Computed values

| Crystal | Space group | System | Functional | Remark | Result | experiment |
|---|---|---|---|---|---|---|
| HfTiPd2Ni2Al2 | Pmn21 | +2% biaxial strain in the (001) plane | DFT (PBEsol) | - | electronic density of states near the Fermi level (within about 0.4 eV) 0.695 states/eV per atom; strain energy per atom 5.480 meV per atom; average in-plane stress (σxx + σyy)/2 (tensile > 0) 3.500 GPa | - |
| triclinic C18H10Cl2O2Se2 | P-1 | - | HSE06+D3 | - | volume per atom 11.8 Å3/atom | - |
| triclinic C3S8 | P-1 | at 4.5 GPa | optPBE-vdW | - | calculated band gap 1.02 eV | - |
| rhombohedral Zn4Pb3Se3Te4 | R3m | - | PET-MAD-S 1.6 (machine-learned potential) | - | frequency of the lowest Γ-point optical mode (negative values denote imaginary frequencies) -32.04 cm⁻¹ | - |
| Ba4Ge3O10 | I4/mmm | - | MACE-MPA-0 (machine-learned potential) | - | volume per atom 13.7 Å3/atom | - |
| rhombohedral Y3Si | R-3m | - | DFT (r2SCAN) | - | volume per atom 30.4 Å3/atom | - |
| monoclinic TiV3Co4Ge4 | Pm | - | hybrid DFT (HSE06) | - | calculated band gap 0.00 eV | - |
| triclinic C6H11NO2 | P-1 | +1.5% strain applied along the [010] axis | r2SCAN+D3(BJ)-ATM | doubtful: a label or description may not fit the structure that was computed | directional harmonic mean hole mass ⟨1/mh*⟩⁻¹ 4.340 m_0; σ_uniaxial (tensile > 0) 0.203 GPa | - |
| monoclinic CdMnTe2 | Cm | under biaxial strain of +1% in the (001) plane | SevenNet-0 (machine-learned potential) | - | strain energy per atom 1.078 meV per atom; average in-plane stress (σxx + σyy)/2 (tensile > 0) 0.514 GPa | - |
| tetragonal Cs2InCl5 | P4/mmm | +1% strain along [100], no Poisson relaxation | DFT (r2SCAN) | - | CBM effective mass 0.66 m_0 | - |
| Fe5In | P-3m1 | - | PBEsol+DMFT | - | largest persistent d-electron local moment in the paramagnet 2.214 Bohr magnetons; max. instantaneous d moment 2.548 Bohr magnetons | - |
| orthorhombic Ag2SnSe3 | Cmc2_1 | under biaxial strain of -1.5% in the (001) plane | PBE0 | - | calculated direct band gap 1.342 eV | - |
| monoclinic Al5PAs3Sb | C2 | C2 ordering, 50% unlike pairs | DFT (PBEsol) | doubtful | static relative permittivity 11.9 | - |
| FeIr2Al4 | I4/mmm | - | PBEsol+DMFT | - | largest persistent d-electron local moment in the paramagnet 0.268 Bohr magnetons; max. instantaneous d moment 1.649 Bohr magnetons; mass enhancement factor 1.267 | - |
| NiPd4In | Cmmm | at 6 GPa | DFT (PBEsol) | - | electronic density of states near the Fermi level (within about 0.2 eV) 0.931 states/eV per atom; degree of spin polarisation around EF -33.38 %; largest atomic spin magnetic moment 0.381 Bohr magnetons | - |
| YSi2 | C2/m | - | DFT (r2SCAN) | - | calculated band gap 0.00 eV | YSi2 (phase not stated): band gap = 0 eV (metallic, no gap) |
| orthorhombic AlGaS2Se | Cmc2_1 | under biaxial strain of +0.8% in the (010) plane | mTASK | doubtful | CBM effective mass 0.46 m_0 | - |
| tetragonal MnNi2In3 | P4/mmm | at 1.5 GPa | DFT (PBEsol) | - | volume per atom 15.3 Å3/atom | - |
| orthorhombic IrCoZn6 | Pmm2 | - | MACE-MPA-0 (machine-learned potential) | - | frequency of the lowest Γ-point optical mode (negative values denote imaginary frequencies) 67.92 cm⁻¹ | - |
| monoclinic Cd3Be2STe4 | Cm | - | DFT (r2SCAN) | - | E_form -0.56 eV/atom | - |
| orthorhombic La3Pd4Zn4 | Immm | - | hybrid DFT (HSE06) | - | calculated band gap 0.00 eV | - |
| tetragonal MoCuAl2 | P4/mmm | under biaxial strain of -2.4% in the (100) plane | rSCAN | - | volume per atom 13.6 Å3/atom | - |
| cubic PuB12 | Fm-3m | +3% strain applied along the [001] axis | PBEsol+SOC | - | magnetization M 0.29 μ_B/atom | - |
| orthorhombic TaRuCoNi | Pmmm | - | AM05 | - | electronic density of states near the Fermi level (within about 0.2 eV) 0.934 states/eV per atom; mean magnitude of the group velocity on the Fermi surface 2.853 10⁵ m/s; degree of spin polarisation around EF -0.48 %; largest atomic spin magnetic moment 0.599 Bohr magnetons | - |
| ZnHg2SSe2 | P3m1 | - | hybrid DFT (HSE06) | - | electronic density of states near the Fermi level (within about 0.2 eV) 0.305 states/eV per atom | - |
| orthorhombic ordered Cd0.75Hg0.25S | Amm2 | under biaxial strain of -0.75% in the (010) plane | DFT (PBEsol) | - | directional harmonic mean hole mass ⟨1/mh*⟩⁻¹ 0.225 m_0; median energy of optical transitions 4.828 eV; strain energy per atom 0.856 meV per atom; average in-plane stress (σxx + σyy)/2 (tensile > 0) -0.601 GPa | - |
| Rb3NbSe2Te2 | Fmm2 | - | optB88-vdW | - | CBM effective mass 0.87 m_0 | - |
| rhombohedral Zr6CSn | R-3 | - | DFT (r2SCAN) | - | electronic density of states near the Fermi level (within about 0.2 eV) 0.839 states/eV per atom; shear modulus (VRH average) 52.29 GPa; VRH Young's modulus 135.2 GPa; stiffness matrix element C11 176.3 GPa; stiffness matrix element C12 65.41 GPa; stiffness matrix element C13 75.66 GPa | - |
| rhombohedral PtNi2In4 | R-3m | - | DFT (r2SCAN) | - | volume per atom 19.3 Å3/atom | - |
| tetragonal Ag3InAl2Se6 | I-42d | - | DFT (r2SCAN) | - | E_form -0.67 eV/atom | - |
| monoclinic PbCd3S4 | Pm | - | DFT (r2SCAN) | - | volume per atom 27.2 Å3/atom | - |
| orthorhombic AgAu2Pb | Cmc2_1 | - | DFT (r2SCAN) | doubtful: it relaxed to a cell whose proportions differ from the given one's by over 8% | calculated band gap 0.00 eV | - |